We ran PBEsol on LiCaAs (P4/nmm) and found that its lattice constant a is 4.204 Å and its unit-cell parameter c is 6.865 Å.